Al₂Zn₅S₈ (I-4m2) / PET-OMat-S (machine-learned potential) / bulk modulus B 57 GPa
Y3Fe2Hg (P4/mmm) / r2SCAN (remark: not the ground state; doubtful: it relaxed to a cell whose proportions differ from the given one's by over 8%) / bulk modulus B 65 GPa
Al₃AuAgSr (P6₃/mmc) / PET-OMAD-S (machine-learned potential) / bulk modulus B 78 GPa
Cs₂TeCl₄I₂ (I4/m) / PBEsol / bulk modulus B 11 GPa